Computed values

compound, space group, system, method, remark, result
"InSe (monolayer, freestanding) with NO in place of one selenium atom", -, -, r2SCAN+rVV10, such values missed their lab check, trap level Et − Ev (+2/+1) -0.87 eV; trap depth Ec − Et (+2/+1) 2.94 eV; vacuum-referenced (+2/+1) charge transition level -7.14 eV; trap level Et − Ev (+1/0) 0.55 eV; trap depth Ec − Et (+1/0) 1.52 eV; vacuum-referenced (+1/0) charge transition level -5.72 eV
4H-carborundum, -, "O_i–B_Si, 4H polytype, charge -1, Cs symmetry, local vibrational mode: the 4th highest of 5, in a phonon gap", r²SCAN, "its lab check passed, but had no case like this", Δω_harm (¹¹B→¹⁰B at defect B) 8.1 cm^-1
wurtzite-type AlN with magnesium substituted on 8.33% and hafnium on 8.33% of the cation sites, -, "(0001)-oriented film at 0% epitaxial strain, biaxial, one Al40Mg4Hf4N48 special quasirandom structure, uniform switching through the hexagonal layered (h-BN-type) phase", PBEsol, not checked against measurements, "ΔEsw (switching barrier) 289.3 meV per formula unit; energy of the polarization-reversed state with respect to the starting state, for a fixed dopant arrangement 4.4 meV per formula unit; Ps = ΔP/2 along the c axis 123.1 μC cm⁻²"
gaseous La2(C4H14NSi2)6 in the saturated vapor over solid La2(C4H14NSi2)6 (C4H14NSi2 has SMILES C[SiH](C)[N-][SiH](C)C), -, "molecular solid crystallizing in P-1, primitive cell containing 2 formula units", PBE0-D4//rev-vdW-DF2, "the same calculation in rev-vdW-DF2 missed its lab check on differences between like compounds; melting and decomposition are ignored; this method overstates metal-organics' vapor pressures, on average over tenfold", mol. frac. at temp. where VP is 1 Torr 0.0012
polar orthorhombic (Pca21) ZrO2 with Zn on 3.12% of the cation sites and compensating vacancies on 1.56% of the O sites, -, "(111) film at 0% biaxial strain, one quasi-random Zr31ZnO63 cell, uniform polarization reversal with oxygen crossing the cation planes, through Pbcm", r2SCAN+rVV10, this method missed its lab check; real films switch at far lower fields, "intrinsic coercive field for forward switching, from the steepest slope of the energy path 13.9 MV/cm; homogeneous-switching coercive field from the path's steepest slope, backward 13.4 MV/cm"
NbAl3 (niobium trialuminide), I4/mmm, "vacancy-assisted Rh migration, Al-site substitutional–vacancy pair, vacancy also on the Al site", r²SCAN, not checked against measurements; activation energies built on it missed their lab check, "migration barrier within the (001) plane 1.69 eV; upper-bound activation energy for migration in three dimensions 1.86 eV; highest saddle-point energy for solute jumps, relative to the most stable solute–vacancy pair 1.69 eV"
"hydroxylated monoclinic HfO2(001), with 7.6 bridging OH per nm²", -, "band of the O-H stretch of hydrogen-bonded OH bonded to two Hf (the lower in wavenumber of 2 such; one mode per cell) at the reacting site before the step O-H* + O-HfCl3* → (O)2HfCl2* + HCl (earlier: HfCl4 binds at O-H and loses Cl as HCl; one surface proton had also moved), 1.1 nm² cell", r2SCAN+rVV10, such values missed their lab check in r2SCAN+rVV10; rough for a hydrogen-bonded group, 0→1 transition wavenumber (Morse oscillator estimate) 2857 cm^-1
zinc-blende AlAs, F-43m, "Ti on Al's site, charge +1, atom: As with 1 Ti at 2.47 Å and 3 Al at 2.49 to 2.50 Å, 2.5 Å from the defect", PBEsol ΔSCF on r2SCAN geometries, such values missed their lab check; one k-point can split like atoms by about 0.3 eV, As 3d core-level shift (CLS) referenced to the ideal bulk crystal 0.31 eV
O vacancy plus added SH near the interface between amorphous Al2O3 and the amorphous InGaZnO4 beneath it, -, "z = 0.6 Å into amorphous Al2O3, with z = 0 at interface 1", r²SCAN, one site in one model; the glass itself may hold the carrier; the passivant doesn't stay bonded at the defect; the defect moves or rebonds away from this site; includes a wider rearrangement of the stack; its depth differs with its charge; the same calculation in HSE06 missed its lab check, thermodynamic charge-state transition energy (+5/+3) measured from the valence band top of amorphous InGaZnO4 0.35 eV
LaAlO3 with an amorphous structure, -, "reaction Al-O + NH3 → Al-NH2 + H-O of one molecule with one Al-O bond, at one 1.78 Å bond picked for a low transition state, with the attacked Al bonded to 4 O, and the leaving O to 2 Al and 2 La at angles of 99°, 109° and 136° to the bond, at the transition state", r2SCAN+rVV10, a learned potential made the glass; other bonds change too, imag. freq. (rest of host fixed) 575 cm^-1; r(Al_attacked–O_leaving) 3.10 Å; Al–N_mol distance at the attacked Al 1.97 Å; distance of the transferred hydrogen atom from the molecule's nitrogen atom 1.39 Å; r(leaving O···transferred H) 1.17 Å
amorphous In-Ga oxide (In:Ga = 1:2), -, "O atom (neighbours Ga at 1.84 Å (which has 4 O), In at 2.08 Å (5 O), In at 2.27 Å (5 O)), defect-free, quenched sample 7, 1 eV broadening, energy scale calibrated to ZnO's measured peak", LAK with a full core hole on r2SCAN geometries, such values missed their lab check; a learned potential made the glass, "E_onset (O K-edge, σ = 0.25 Mb) 531.31 eV; spectral centroid Ec of the oxygen K-edge absorption in the range 528 to 548 eV 538.44 eV; O K-edge XAS peak position (1st of 3 peaks) 533.1 eV; O K-edge photoabsorption peak location (no. 2 of 3) 537.9 eV; hν at O K-edge XAS peak 3 of 3 542.3 eV"
A-lanthanum(III) oxide, -, "Y_La–Hf_La, charge 0, spin 1/2, about C1 symmetry, nucleus: O with 1 Y at 2.23 Å and 3 La at 2.34 to 2.59 Å, part of the defect, 4.9 Å from the atom with the most spin", r2SCAN on HSE06 geometries, -, integrated spin magnetization in the atom's Voronoi volume 0.003 electrons